First-principles data

Calculations on orthorhombic NdMnO₃ with r²SCAN+U yield a Curie temperature excluding 4f moments of 167 K, a T_MF (4f moments excluded) of 265 K, a Curie–Weiss temperature excluding 4f moments of 265 K, a bandwidth of the spin-wave dispersion of 72 meV, a spin-wave stiffness constant D of 63 meV Å² and an exchange stiffness parameter of 1.7 pJ/m.
Calculations on Sr2Ag3In2 (Cmcm) with r2SCAN yield an optical reflectivity R at 450 nm of 55 %, an optical reflectivity R at 550 nm of 59 %, an optical reflectivity R at 633 nm of 56 % and an optical reflectivity R at 650 nm of 55 %.